DFT results

CrTc/ZrO2 / r²SCAN with HSE06 band edges (remark: a learned potential made the glass; doubtful) / p-type Schottky barrier: 3.788 eV
Ti2Pd contact to GaAs(110) / r²SCAN with HSE06 band edges (remark: this method failed its lab check) / n-type Schottky barrier: 0.38 eV / p-type Schottky barrier: 0.85 eV
In(101) deposited on fluorite-type CaF2(111) / r²SCAN+rVV10 with HSE06 band edges / n-type Schottky barrier: 3.37 eV
La(111) deposited on B-type pentoxide-type Nb2O5(100) / r²SCAN+rVV10 (remark: this method failed its lab check) / work of separation W_sep: 2.63 J/m² / min(W_sep, 2γ_metal): 1.70 J/m² / contact angle: 0 deg
C2221 Y3TaO7(010) on Cm AlGa3N4(010) [wurtzite (11-20)] / r²SCAN+rVV10 with HSE06 band edges / VBM of the film relative to the substrate: -0.28 eV / CBM of the film relative to the substrate: 1.05 eV
2D heterostructure ZrS3/WS2 / r²SCAN+rVV10 / adhesion energy: 17.49 meV Å⁻² / interlayer distance: 3.365 Å / interface dipole potential step: 0.001 eV
monoclinic Ba2TiO4(010)/orthorhombic Zn2SnO4(101) [spinel (111)] heterojunction / r²SCAN+rVV10 with HSE06 band edges / VBM of the film relative to the substrate: -0.29 eV / CBM of the film relative to the substrate: 2.65 eV
TiAl on 3C-SiC(001) / r²SCAN with HSE06 band edges (remark: this method failed its lab check) / n-type Schottky barrier: 0.44 eV / p-type Schottky barrier: 1.78 eV